Simulation summary

* hydroxylated α-Al2O3(0001) surface with 15.3 bridging OH groups per nm², Br atom (bonded to Sn; accepting an H bond from O; one of 4 alike) of intact adsorbed SnBr4, θ = 0.73 nm⁻²: r2SCAN+rVV10 (remark: a bond of the surface opens) length of the Br–Sn bond 2.55 angstrom, accepted H-bond length (H···acceptor, O donor) 2.42 angstrom, height h above the top non-H atom of the adsorbate-free slab 3.2 angstrom